Simulation summary

formula & symmetry & system & method & result \\
\hline
cubic Nb$_3$Ir & Pm$\bar{3}$n, no. 223 & Sb$_{\mathrm{Ir}}$, 25% Sb & PBEsol & electronic density of states near the Fermi level (within about 0.4 eV) 0.940 states/eV per atom \\
cubic AgInBi (110) & F$\bar{4}$3m, no. 216 & 7.2 Å film & r2SCAN & surface energy 0.4 J/m2 \\
triclinic LaFeAl$_{11}$ & P$\bar{1}$, no. 2 & Al$_{\mathrm{i}}^{0}$, 26-atom cell & LDA & electronic density of states near the Fermi level (within about 0.4 eV) 0.457 states/eV per atom \\
orthorhombic NbRu$_3$Ni$_2$Al$_4$ & Amm2, no. 38 & - & SevenNet-0 (machine-learned potential) & frequency of the lowest Γ-point optical mode (negative values denote imaginary frequencies) 65.55 1/cm \\
rhombohedral dizirconium carbide (11$\bar{2}$0) & R$\bar{3}$m, no. 166 & 6.6 Å film & r2SCAN & surface energy 2.5 J/m2 \\
tetragonal RhNi$_4$ & I4/m, no. 87 & - & PBEsol+DMFT & largest screened d-shell local moment in the paramagnetic phase 0.275 μB; largest instantaneous d-shell moment m$_{inst}$ 1.235 μB; quasiparticle mass enhancement 1.901 \\
CuNb2Sb3 & P-4m2 & - & r2SCAN & atomic volume 20 Å^3/atom \\
tetragonal Rb$_2$N$_3$I (100) & P4/mbm, no. 127 & 15.5 Å film & MS1 & valence band maximum below the vacuum level 5.3 eV \\